First-principles data

1. triclinic C12H4I4Se2S4 [No. 2]: rVV10 shear modulus (Hill average) 8.95 GPa, Young's modulus (Hill average) 22.96 GPa, Poisson's ratio (Hill average) 0.282